Calculated properties

C10H10Br6IN2P (C2/m) / HSE06+D3 / shortest distance from Br to its first shell of neighbours: 2.340 Å / longest distance from Br to its first shell of neighbours: 2.345 Å